Computed values

Q: What does PBEsol on r2SCAN geometries give for a neutral Ti vacancy in TiC (Fm-3m) (remark: not checked against measurements; the vacancy reconstructs)?
A: The formation energy (against bulk Ti) is 5.80 eV.

Q: What does r2SCAN+rVV10//rev-vdW-DF2 give for CH3N(CH3)CH2CH2NCH3 on Al-terminated Ni2Al3(10-11) (remark: the same calculation in rev-vdW-DF2 missed its lab check)?
A: The formation energy (against CH4(g), NH3(g) and H2(g)) is 3.27 eV.

Task: estimate the DFT-HSE06 result for F on O's site in amorphous In-Zn oxide (In:Zn = 1:5) (mean over 3 sites with 3 Zn around the defect's anion, Fermi level at the conduction band minimum, against ½F2 and ½O2) (remark: a learned potential made the glass; not checked against measurements).
Answer: formation energy (charge +1) -1.44 eV

Task: estimate the r2SCAN+rVV10//rev-vdW-DF2 result for CH3NCH adsorbed on an IrSi(011) slab (axes b < a < c), Si-terminated and precovered with 7.6 Si per nm² (slab area 1.57 × 10⁻¹⁴ cm² per cell) (remark: the same calculation in rev-vdW-DF2 missed its lab check on clean surfaces).
Answer: formation energy (against CH4(g), NH3(g) and H2(g)) 0.65 eV and change in adsorption energy from the clean surface (positive if weaker) -0.96 eV

Q: What does r2SCAN+rVV10//rev-vdW-DF2 give for the CH3CHOH adsorbate on Ir(111) precovered with ethylcyclopentadienyl at an areal density of 1.9 nm⁻² (slab area 1.61 × 10⁻¹⁴ cm² per cell) (remark: the same calculation in rev-vdW-DF2 missed its lab check on clean surfaces)?
A: The formation energy (against CH4(g), H2O(g) and H2(g)) is 1.37 eV.

Task: estimate the rev-vdW-DF2 result for Al(C2H5)2 on Al-terminated NiAl(100) (remark: this method missed its lab check).
Answer: formation energy (against Al(s), CH4(g) and H2(g)) 1.42 eV

Task: estimate the DFT-r2SCAN result for interstitial H near the interface of Al2O3 on 4H-SiC(0001) (2.5 Å into the 4H-SiC from interface 2, the C face, (000-1), of 4H-SiC against Al2O3, bonded to 1 C + 1 Si at charge +1, bonded to 1 C at charge -1, Fermi level at the VBM of 4H-SiC, against H2 molecules) (remark: one site in one model; not checked against measurements).
Answer: formation energy (charge +1) 0.66 eV, formation energy (charge 0) 2.18 eV and formation energy (charge -1) 3.70 eV

Q: What does RPBE//rev-vdW-DF2 give for the CHCCHCC adsorbate on the IrAl(110) slab with mixed Al–Ir termination and a pre-existing Al adlayer of 15.6 atoms/nm² (slab area 1.02 × 10⁻¹⁴ cm² per cell) (remark: the same calculation in rev-vdW-DF2 missed its lab check on clean surfaces; the surface itself rearranges)?
A: The formation energy (against CH4(g) and H2(g)) is 8.93 eV and the change in adsorption energy from the clean surface (positive if weaker) is 0.39 eV.

Q: What does rev-vdW-DF2 give for atomic O adsorbed on Ru(10-15) precovered with 8.9 O per nm² (1.69 nm² cell) (remark: this method missed its lab check on clean surfaces; the layer rearranges into a lower form than its reference; the search may have missed a lower arrangement of the layer)?
A: The formation energy (against H2O(g) and H2(g)) is 0.31 eV.

Q: What does rev-vdW-DF2 give for AlH2 adsorbed on Al-terminated Al3Ta(110) precovered with 17.9 Ta per nm² (1.4 nm² cell) (remark: this method missed its lab check on clean surfaces; an adsorbed state may be short-lived)?
A: The formation energy (against Al(s) and H2(g)) is -2.24 eV and the change in adsorption energy from the clean surface (positive if weaker) is -2.10 eV.

Task: estimate the optB88-vdW//rev-vdW-DF2 result for AlI4* on Al-terminated D0₂₃ (tI16) ZrAl3(110) (remark: the same calculation in rev-vdW-DF2 missed its lab check; some starts fell apart, so it may be short-lived).
Answer: formation energy (against Al(s), HI(g) and H2(g)) -6.29 eV

Task: estimate the rev-vdW-DF2 result for Ti(N(CH3)2)3Cp adsorbed on Si-terminated C54-TiSi2(111) precovered with 4.4 I per nm² (slab area 1.82 × 10⁻¹⁴ cm² per cell) (remark: this method missed its lab check on clean surfaces).
Answer: formation energy (against Ti(N(CH3)2)3Cp(g)) -0.58 eV

Q: What does DFT-r2SCAN give for interstitial O in amorphous In-Ga oxide (In:Ga = 2:1) (at a site where it rests at charge 0 as a peroxide ion, with O bonded to Ga at 2.07 Å, In at 2.31 Å, In at 2.55 Å, and O bonded to In at 2.14 Å, In at 2.19 Å, Fermi level at the conduction band minimum, against ½O2) (remark: a learned potential made the glass; not checked against measurements, and a related check on crystals missed; one site in one model)?
A: The formation energy (charge -2) is -0.62 eV.

Task: estimate the optB88-vdW//rev-vdW-DF2 result for adsorbed SiH3SiH2 on tetragonal MoSi2(112) (Si termination, 7.3 O/nm² preadsorbed) (slab area 1.24 × 10⁻¹⁴ cm² per cell) (remark: the same calculation in rev-vdW-DF2 missed its lab check on clean surfaces; the surface itself rearranges; the layer rearranges into a lower form than its reference; may include a further rebuilding of the surface).
Answer: formation energy (against SiH4(g) and H2(g)) -0.92 eV and change in adsorption energy from the clean surface (positive if weaker) 0.01 eV

Task: estimate the RPBE//rev-vdW-DF2 result for Cu(CF3C(O)CC(CF3)O)(vtms) adsorbed on Al/Cu-terminated θ-CuAl2(101) (vtms: vinyltrimethylsilane, SiC5H12) (remark: the same calculation in rev-vdW-DF2 missed its lab check; a bond is so stretched that an adsorbate may be little more than its pieces).
Answer: formation energy (against Cu(s), CH4(g), SiH4(g), H2O(g), HF(g) and H2(g)) 15.56 eV

Q: What does DFT-HSE06 give for O interstitial near the amorphous HfO2/amorphous InGaZn4O7 interface (0.3 Å into the amorphous HfO2 from interface 2, bonded to 1 O at charge +2, bonded to 1 Hf + 1 In + 1 Zn at charge -2, Fermi level at the VBM of amorphous InGaZn4O7, against O2 molecules) (remark: one site in one model; includes a wider rearrangement of the stack; its depth differs with its charge; not checked against measurements)?
A: The formation energy (charge +1) is -0.81 eV.

Q: What does DFT-r2SCAN give for interstitial O near the interface of nitrided SiO2 on Si(110) (1.9 Å into the Si from interface 1, bonded to 2 Si at charge 0, Fermi level at the VBM of Si, against O2 molecules) (remark: one site in one model; not checked against measurements)?
A: The formation energy (charge 0) is -2.89 eV.

Task: estimate the RPBE//rev-vdW-DF2 result for CCHCHC adsorbed on Rh(111) precovered with 4.0 CO per nm² (1.01 nm² cell) (remark: the same calculation in rev-vdW-DF2 missed its lab check on clean surfaces).
Answer: formation energy (against CH4(g) and H2(g)) 5.51 eV and change in adsorption energy from the clean surface (positive if weaker) 0.10 eV

Q: What does DFT-r2SCAN give for N interstitial near the amorphous Al2O3/amorphous InGaZnO4 interface (1.1 Å into the amorphous InGaZnO4 from interface 1, bonded to 1 Ga + 2 O at charge +3, bonded to 1 Al + 1 Ga + 1 O + 1 Zn at charge -1, Fermi level at the VBM of amorphous InGaZnO4, against N2 molecules) (remark: one site in one model; a lower electronic state wasn't relaxed; not checked against measurements)?
A: The formation energy (charge +1) is 1.37 eV.

Task: estimate the rev-vdW-DF2 result for RhCl on Al/Rh-terminated RhAl(110) with 5.9 preadsorbed AlCl per nm² (slab area 1.01 × 10⁻¹⁴ cm² per cell) (remark: this method missed its lab check on clean surfaces; an adsorbed state may be short-lived).
Answer: formation energy (against Rh(s), HCl(g) and H2(g)) -1.70 eV and change in adsorption energy from the clean surface (positive if weaker) -1.55 eV

Q: What does optB88-vdW//rev-vdW-DF2 give for SiH3SiH2SiH2 adsorbed on Si-terminated CoSi2(111) precovered with 3.4 (EtCp) per nm² (1.49 nm² cell) (remark: the same calculation in rev-vdW-DF2 missed its lab check on clean surfaces; the layer has a lower arrangement that the search missed)?
A: The formation energy (against SiH4(g) and H2(g)) is 0.32 eV.

Q: What does DFT-r2SCAN give for a Si vacancy near the interface of HfO2/SiO2 on Si0.75Ge0.25(001) strained to Si (1.6 Å into the Si0.75Ge0.25 from interface 4, the lower (001) face of Si0.75Ge0.25 against SiO2, at a site bonded to 4 Si, Fermi level at the VBM of Si0.75Ge0.25, against Si) (remark: one site in one model; includes a wider rearrangement of the stack; not checked against measurements)?
A: The formation energy (charge -1) is 2.63 eV and the formation energy (charge -2) is 3.33 eV.

Task: estimate the HISS result for near-interface oxygen vacancy in a-La2O3/a-SiO2 (distance to interface 2 = 0.1 Å, in a-SiO2, neighbors 2 × La, 1 × Si, E_F − E_VBM(a-La2O3) = 0, μ from the O2 molecule) (remark: one site in one model; not converged with the cell's size; not checked against measurements).
Answer: formation energy (charge +1) 2.39 eV and formation energy (charge 0) 5.58 eV

Task: estimate the DFT-HSE06 result for interstitial H near the interface of orthorhombic Hf0.5Zr0.5O2(100) on amorphous SiO2 (1.8 Å into the amorphous SiO2 from interface 1, bonded to 1 O at charge +1, bonded to 1 Si at charge -1, Fermi level at the VBM of orthorhombic Hf0.5Zr0.5O2, against H2 molecules) (remark: one site in one model; not checked against measurements).
Answer: formation energy (charge +1) -3.39 eV and formation energy (charge -1) 4.00 eV

Task: estimate the DFT-HSE06 result for an Al vacancy in the near-interface region of SiO2 on polar-face Al0.25Ga0.75N (3.1 Å into the Al0.25Ga0.75N from interface 1, the metal face, (0001), of Al0.25Ga0.75N against SiO2, at a site bonded to 4 N, Fermi level at the VBM of Al0.25Ga0.75N, against fcc Al) (remark: one site in one model; a broken-symmetry spin state; a hybrid's energy for a metal is a doubtful reference; not checked against measurements).
Answer: formation energy (charge +1) 8.24 eV

Q: What does optB88-vdW//rev-vdW-DF2 give for HfI adsorbed on HfN(100) exposing both Hf and N atoms (remark: the same calculation in rev-vdW-DF2 missed its lab check)?
A: The formation energy (against Hf(s), HI(g) and H2(g)) is -1.02 eV.

Task: estimate the HSE06 (relaxed in HSE06) result for self-trapped holes (a peroxide at charge +2) in amorphous InGaZnO4 (cooled at 270 K/ps) (on atoms within a few Å of an O site at the valence band maximum, originally bonded to Zn at 1.94 Å, Zn at 1.99 Å, Zn at 2.00 Å and In at 2.22 Å, Fermi level at the CBM, relative to the perfect film) (remark: a learned potential made the glass; not checked against measurements, and a related check on crystals missed; one site in one model; includes a lasting rearrangement of the glass).
Answer: formation energy (charge +1) 1.59 eV

Q: What does DD-PBE0 give for (O2)_i in a-InZnO (In:Zn = 1:2) (at a site beside a void where it rests at charge 0 as a triplet O2 molecule, with O bonded to Zn at 2.25 Å, Zn at 2.41 Å, and O bonded to no metal, Fermi level at the conduction band minimum, against O2 gas) (remark: a learned potential made the glass; not checked against measurements, and a related check on crystals missed; without dispersion; one site in one model; includes a lasting rearrangement of the glass)?
A: The formation energy (charge -1) is 0.56 eV.

Q: What does HISS give for W_Ga near the a-HfO2/a-InGa3Zn2O8 interface (0.9 Å into the amorphous InGa3Zn2O8 from interface 2, at a site bonded to 4 O, Fermi level at the VBM of amorphous InGa3Zn2O8, against bcc W and α-Ga) (remark: one site in one model; a hybrid's energy for a metal is a doubtful reference; not checked against measurements)?
A: The formation energy (charge +1) is -1.09 eV and the formation energy (charge 0) is 2.69 eV.

Task: estimate the HSE06+D3(BJ) result for an O vacancy in the near-interface region of amorphous Al2O3 on a single MoS2 layer (6.2 Å inside amorphous Al2O3 from interface 1, site coordinated by 3 Al, Fermi level at the valence band maximum of single-layer MoS2, relative to O2 molecules) (remark: one site in one model; not checked against measurements).
Answer: formation energy (charge +1) 4.51 eV and formation energy (charge 0) 7.01 eV

Task: estimate the r2SCAN+rVV10//rev-vdW-DF2 result for Ru(acac) adsorbed on Al/Ru-terminated RuAl(110) (acac: acetylacetonate) (remark: the same calculation in rev-vdW-DF2 missed its lab check; the slab's lower magnetic state isn't used).
Answer: formation energy (against Ru(s), CH4(g), H2O(g) and H2(g)) 5.47 eV

Task: estimate the DD-PBE0 result for an O vacancy capturing one H in amorphous In-Si-O (In:Si = 5:1) (site average, E_F at the conduction-band edge, referenced to ½O2 and ½H2) (remark: a learned potential made the glass; not checked against measurements; some of its traps are shallow in r2SCAN, and may ionise in a larger cell; at some sites another trap is over 1 eV lower).
Answer: formation energy (charge -1) 4.56 eV